Crystal & Space group & System & Functional & Remark & Result & expt. \\
\hline
YCuO$_{3}$ & Pnma & at a temperature of 600 K & r2SCAN & - & frequency below which heat is carried in 100 nm grains (50%) 98 cm-1; frequency below which heat is carried in 100 nm grains (90%) 303 cm-1 & - \\
ZnO & P6$_{3}$mc & - & r2SCAN & - & refractive indices for light polarised (across c) 2.106; refractive indices for light polarised (along c) 2.112 & ZnO (zincite, P63mc): refractive index 2.008 (at 589 nm, in the basal plane), refractive index 2 (at 656.3 nm, along c) \\
Sb$_{2}$Se$_{3}$ & C2/m & n-type conduction & r2SCAN+SOC & The undoped crystal's own electrons and holes change the coefficient by 10 μV/K or more up to 10¹⁸ per cm³ at 600 K and up to 10¹⁹ at 900 K, and the second set's often at heavier doping and lower temperature too. Those values hang on the gap, and on giving electrons and holes the same relaxation time. r2SCAN usually makes a gap too narrow. HSE06 gives these bands a gap of 0.75 eV & highest power factor over relaxation time (300 K) 16 ×10¹⁰ W/(m K² s); highest power factor over relaxation time (600 K) 35 ×10¹⁰ W/(m K² s); highest power factor over relaxation time (900 K) 51 ×10¹⁰ W/(m K² s) & - \\
InSbSe3 & Cmc21 & - & r2SCAN+rVV10 and r2SCAN & - & electron Frohlich coupling 0.618; electron polaron binding 13 meV; electron polaron mass 0.30 m_e; hole Frohlich coupling 0.793; hole polaron binding 17 meV; hole polaron mass 0.51 m_e & - \\
MgNi$_{3}$B$_{2}$ & P6$_{4}$22 & - & r2SCAN & - & phonon energy below which half of the resistivity at 77 K lies 19 meV & - \\
scheelite-type CaMoO$_{4}$ & - & at a temperature of 300 K & r2SCAN & - & cubic forces at classical thermal displacements percent of harmonic 14; four phonon percent of heat carrying phonons scattering 6; tunnelling percent of conductivity 11 & - \\
ordered BaSe$_{1.5}$S$_{0.5}$ & P1 & - & r2SCAN+rVV10 and r2SCAN & signs depend on the cell's orientation & piezoelectric stress coefficient (e31) -0.03 C/m²; piezoelectric stress coefficient (e32) 0.08 C/m²; piezoelectric stress coefficient (e33) 0.01 C/m²; piezoelectric stress coefficient (e34) 0.02 C/m²; piezoelectric stress coefficient (e35) -0.01 C/m²; piezoelectric stress coefficient (e36) 0.01 C/m² & - \\
Cs$_{2}$NaVF$_{6}$ & C2/m & - & r2SCAN+U & - & energy above hull 0.0 meV/atom; density 4.38 g/cm³ & - \\